First-principles data

compound; symmetry; system; lab value; theory; IP [eV]
CsZnInCl6; P312; (11-20) surface, 9.7 Å film; -; DFT-r2SCAN; 7.58
GeBiSbTe₄; C2/m, No. 12; sheet, layer number N = 1; -; DFT (LDA); 5.16
(100) Ag₂GeS₂Se surface; Cmc2₁, No. 36; thickness t = 11.8 Å; -; DFT-HSE06; 6.12
(010) Ag₂SiSe₃ surface; Cmc2₁, No. 36; thickness t = 10.8 Å; -; DFT-HSE06; 5.96
(010) InAlSe₂ surface; C2/c, No. 15; thickness t = 12.1 Å; -; BLYP; 5.22
ZnSe; Pmmn; (100) surface, 4.0 Å film; ZnSe (phase not stated): ionisation energy 6.82 eV (photothreshold); DFT-HSE06; 6.70
(100) ZnO surface; I4/m, No. 87; thickness t = 8.2 Å; ZnO (P63mc): ionisation energy 7.3 eV (n-type, photoelectric emission); DFT-PBEsol; 5.68
PdN2O6; P21/c; sheet, 1 layer; -; DFT (LDA); 7.26